Calculated properties

| compound | space group | system | functional | remark | result |
|---|---|---|---|---|---|
| LiH₂PO₄ (lithium dihydrogen phosphate) | Pna2₁ | conduction-band electrons | HSE06 + spin-orbit coupling | - | S at carrier concentration 1e+18 cm⁻³ and T = 600 K -507 μV/K; S at carrier concentration 1e+19 cm⁻³ and T = 600 K -311 μV/K; S at carrier concentration 1e+20 cm⁻³ and T = 600 K -134 μV/K |
| ZrMo2O8 | C2/m | electrons | HSE06 + spin-orbit coupling | - | S at carrier concentration 1e+18 cm⁻³ and T = 600 K -640 μV/K; S at carrier concentration 1e+19 cm⁻³ and T = 600 K -443 μV/K; S at carrier concentration 1e+20 cm⁻³ and T = 600 K -255 μV/K; S at carrier concentration 1e+21 cm⁻³ and T = 600 K -114 μV/K |
| CrBa₃N₃ | P6₃/m | positive charge carriers (holes) | HSE06 + spin-orbit coupling | - | S at carrier concentration 1e+18 cm⁻³ and T = 600 K -16 μV/K; S at carrier concentration 1e+19 cm⁻³ and T = 600 K -15 μV/K; S at carrier concentration 1e+20 cm⁻³ and T = 600 K -14 μV/K; S at carrier concentration 1e+21 cm⁻³ and T = 600 K -18 μV/K |
| MgCu₂SiTe₄ | I-42m | conduction-band electrons | HSE06 + spin-orbit coupling | - | S at carrier concentration 1e+18 cm⁻³ and T = 600 K -535 μV/K; S at carrier concentration 1e+19 cm⁻³ and T = 600 K -340 μV/K; S at carrier concentration 1e+20 cm⁻³ and T = 600 K -170 μV/K; S at carrier concentration 1e+21 cm⁻³ and T = 600 K -82 μV/K |
| magnesium metasilicate post-perovskite | Cmcm | conduction-band electrons | r2SCAN + spin-orbit coupling | - | S at carrier concentration 1e+18 cm⁻³ and T = 600 K -466 μV/K; S at carrier concentration 1e+19 cm⁻³ and T = 600 K -272 μV/K; S at carrier concentration 1e+20 cm⁻³ and T = 600 K -106 μV/K |
| Ca2GeB2O7 | P-421m | holes | HSE06 + spin-orbit coupling | The holes are so heavy that they may hop rather than move in bands, which the calculation assumes | S at carrier concentration 1e+18 cm⁻³ and T = 600 K 868 μV/K; S at carrier concentration 1e+19 cm⁻³ and T = 600 K 670 μV/K; S at carrier concentration 1e+20 cm⁻³ and T = 600 K 471 μV/K; S at carrier concentration 1e+21 cm⁻³ and T = 600 K 274 μV/K |
| HfAg₂As₂O₆ | C2/m | positive charge carriers (holes) | r2SCAN + spin-orbit coupling | - | S at carrier concentration 1e+18 cm⁻³ and T = 600 K 604 μV/K; S at carrier concentration 1e+19 cm⁻³ and T = 600 K 407 μV/K; S at carrier concentration 1e+20 cm⁻³ and T = 600 K 218 μV/K; S at carrier concentration 1e+21 cm⁻³ and T = 600 K 83 μV/K |
| CaBa₃Ge₂O₈ | P-3m1 | conduction-band electrons | HSE06 + spin-orbit coupling | - | S at carrier concentration 1e+18 cm⁻³ and T = 600 K -465 μV/K; S at carrier concentration 1e+19 cm⁻³ and T = 600 K -271 μV/K; S at carrier concentration 1e+20 cm⁻³ and T = 600 K -105 μV/K |
| Pb3TiO5 | P21 | holes | r2SCAN + spin-orbit coupling | - | S at carrier concentration 1e+18 cm⁻³ and T = 600 K 647 μV/K; S at carrier concentration 1e+19 cm⁻³ and T = 600 K 449 μV/K; S at carrier concentration 1e+20 cm⁻³ and T = 600 K 257 μV/K; S at carrier concentration 1e+21 cm⁻³ and T = 600 K 102 μV/K |
| LaI₃ (lanthanum iodide) | Cmcm | positive charge carriers (holes) | r2SCAN + spin-orbit coupling | - | S at carrier concentration 1e+18 cm⁻³ and T = 600 K 550 μV/K; S at carrier concentration 1e+19 cm⁻³ and T = 600 K 354 μV/K; S at carrier concentration 1e+20 cm⁻³ and T = 600 K 173 μV/K; S at carrier concentration 1e+21 cm⁻³ and T = 600 K 58 μV/K |
| PdLuAs | P-62m | conduction-band electrons | HSE06 + spin-orbit coupling | - | S at carrier concentration 1e+18 cm⁻³ and T = 600 K -1 μV/K; S at carrier concentration 1e+19 cm⁻³ and T = 600 K -2 μV/K; S at carrier concentration 1e+20 cm⁻³ and T = 600 K -9 μV/K; S at carrier concentration 1e+21 cm⁻³ and T = 600 K -44 μV/K |
| Na₂W₄O₁₃ (sodium tetratungstate) | C2/m | positive charge carriers (holes) | r2SCAN + spin-orbit coupling | - | S at carrier concentration 1e+18 cm⁻³ and T = 600 K 757 μV/K; S at carrier concentration 1e+19 cm⁻³ and T = 600 K 559 μV/K; S at carrier concentration 1e+20 cm⁻³ and T = 600 K 360 μV/K; S at carrier concentration 1e+21 cm⁻³ and T = 600 K 163 μV/K |
| PdNdAs | P6₃/mmc | conduction-band electrons | r2SCAN + spin-orbit coupling | The undoped crystal's own electrons and holes change the coefficient by 10 μV/K or more up to 10²¹ per cm³ at 300 K, up to 10²¹ at 600 K and up to 10²¹ at 900 K, and the second set's often at heavier doping and lower temperature too. Those values hang on the overlap, and on giving electrons and holes the same relaxation time. r2SCAN can close a real gap. In the DFT code and without spin-orbit coupling, HSE06 gives these bands no gap | S at carrier concentration 1e+18 cm⁻³ and T = 600 K -13 μV/K; S at carrier concentration 1e+19 cm⁻³ and T = 600 K -13 μV/K; S at carrier concentration 1e+20 cm⁻³ and T = 600 K -16 μV/K; S at carrier concentration 1e+21 cm⁻³ and T = 600 K -34 μV/K |
| Bi₂Se₂S | Immm | positive charge carriers (holes) | HSE06 + spin-orbit coupling | - | S at carrier concentration 1e+18 cm⁻³ and T = 600 K -2 μV/K; S at carrier concentration 1e+19 cm⁻³ and T = 600 K 195 μV/K; S at carrier concentration 1e+20 cm⁻³ and T = 600 K 197 μV/K; S at carrier concentration 1e+21 cm⁻³ and T = 600 K 79 μV/K |
| InBi₃O₇ | C222₁ | conduction-band electrons | r2SCAN + spin-orbit coupling | The undoped crystal's own electrons and holes change the coefficient by 10 μV/K or more up to 10¹⁹ per cm³ at 300 K, up to 10²⁰ at 600 K and up to 10²¹ at 900 K, and the second set's often at heavier doping and lower temperature too. Those values hang on the gap, and on giving electrons and holes the same relaxation time. r2SCAN usually makes a gap too narrow. HSE06 gives these bands a gap of 0.39 eV | S at carrier concentration 1e+18 cm⁻³ and T = 600 K -40 μV/K; S at carrier concentration 1e+19 cm⁻³ and T = 600 K -52 μV/K; S at carrier concentration 1e+20 cm⁻³ and T = 600 K -150 μV/K; S at carrier concentration 1e+21 cm⁻³ and T = 600 K -150 μV/K |
| SrGa2Sb2O7 | R32 | holes | HSE06 + spin-orbit coupling | - | S at carrier concentration 1e+18 cm⁻³ and T = 600 K 695 μV/K; S at carrier concentration 1e+19 cm⁻³ and T = 600 K 498 μV/K; S at carrier concentration 1e+20 cm⁻³ and T = 600 K 306 μV/K; S at carrier concentration 1e+21 cm⁻³ and T = 600 K 154 μV/K |